Computed values

clean monoclinic WO₃(001), ordered monolayer of the sulfonic acid C8H18O3S (R-SO3H → RSO3* + H*, R = octyl, H* on a surface anion), 1.84 molecules per nm², 1 per cell by BEEF-vdW on rev-vdW-DF2 geometries (remark: not checked against measurements; protons moved, so the layer isn't quite the equation's product) -> ΔE_rxn per molecule (vs uncoated surface + gas, negative if favourable) -1.34 eV
bare Cu(111), ordered monolayer of the carboxylic acid C7H5F9O2 (R-COOH → RCOO* + ½ H2, R = 1H,1H,2H,2H-perfluorohexyl), 3.04 molecules per nm², 1 per cell by r²SCAN+rVV10 on rev-vdW-DF2 geometries (remark: not checked against measurements) -> ΔE_rxn per molecule (vs uncoated surface + gas, negative if favourable) -1.32 eV, work function Φ of the uncoated substrate 4.94 eV
bare Cu₂O(111) surface, ordered monolayer of the phosphonic acid C6H6F9O3P (R-PO(OH)2 → RPO3H* + H*, R = 1H,1H,2H,2H-perfluorohexyl, H* on a surface anion), 2.15 molecules per nm², 2 per cell by r²SCAN+rVV10 on rev-vdW-DF2 geometries (remark: not checked against measurements; a non-stoichiometric surface may be more stable; a proton has passed between the heads, so the equation gives their average form; includes a rearrangement of the surface) -> ΔE_rxn per molecule (vs uncoated surface + gas, negative if favourable) -3.05 eV
bare Ru(0001), ordered monolayer of the sulfonic acid C8H18O3S (R-SO3H → RSO3* + ½ H2, R = octyl), 4.54 molecules per nm², 2 per cell by BEEF-vdW on rev-vdW-DF2 geometries (remark: not checked against measurements) -> ΔE_rxn per molecule (vs uncoated surface + gas, negative if favourable) -1.78 eV, work function Φ of the uncoated substrate 5.23 eV
clean monoclinic HfO₂(-111), ordered monolayer of the phosphonic acid C12H11O3P (R-PO(OH)2 → RPO3H* + H*, R = biphenyl-4-yl, H* on a surface anion), 2.29 molecules per nm², 1 per cell by r²SCAN+rVV10 on rev-vdW-DF2 geometries (remark: not checked against measurements) -> ΔE_rxn per molecule (vs uncoated surface + gas, negative if favourable) -4.27 eV
bare Co(0001), ordered monolayer of the carboxylic acid C12H24O2 (R-COOH → RCOO* + ½ H2, R = undecyl), 4.76 molecules per nm², 1 per cell by optB88-vdW on rev-vdW-DF2 geometries (remark: not checked against measurements) -> ΔE_rxn per molecule (vs uncoated surface + gas, negative if favourable) -2.38 eV
clean W(110), ordered monolayer of the phosphonic acid C4H11O3P (R-PO(OH)2 → RPO3* + H2, R = butyl), 4.72 molecules per nm², 1 per cell by rev-vdW-DF2 (remark: not checked against measurements) -> ΔE_rxn per molecule (vs uncoated surface + gas, negative if favourable) -3.66 eV, area-normalized reaction energy with respect to the uncoated substrate and the vapor (negative values favorable) -17.2 eV/nm², work function Φ of the uncoated substrate 5.09 eV
(0001)-oriented α-Al₂O₃ with a hydroxylated surface (15.3 bridging OH sites/nm²), ordered monolayer of the silanetriol C11H26O4Si (O-H* + R-Si(OH)3 → O-Si(OH)2R* + H2O, R = 11-hydroxyundecyl), 5.11 molecules per nm², 1 per cell by r²SCAN+rVV10 on rev-vdW-DF2 geometries (remark: not checked against measurements; the silanes aren't cross-linked) -> ΔE_rxn per molecule (vs uncoated surface + gas, negative if favourable) -0.88 eV